Compound, Case, Theory, Remark, Result
amorphous In-Ga-Zn oxide (In:Ga:Zn = 5:1:6), "In atom (bonded to 5 O; to 6 O without the defect; 2.86 Å from the defect) at interstitial H (charge -1; as a hydroxyl; nearest metals In at 2.5 Å, In at 2.6 Å, Zn at 2.6 Å, Zn at 2.7 Å and In at 2.9 Å)", LAK on r2SCAN geometries, "such values missed their lab check, which had only other elements; a learned potential made the glass; it may ionize in a larger cell; metals trap two of the electrons, and in HSE06 such forms are almost never as stable as charge +1; includes a lasting rearrangement of the glass", ¹¹⁵In NMR quadrupolar coupling parameter C_Q 233 MHz
the product complex of the gas-phase ligand exchange Sc(N(CH3)2)3 + AlH3 → ScH(N(CH3)2)2 + AlH2(N(CH3)2), singlet, ωB97X-D3(BJ), -, entropy change from the isolated reactants at 298 K and 1 bar -171.5 J/(mol K); d(N–Al) of the additional bond between the reactants 1.94 angstrom; Mayer bond order (MBO) of the additional N–Al bond linking the reactants 0.64; Hirshfeld group charge Q of the atoms originating from the first reactant 0.26 e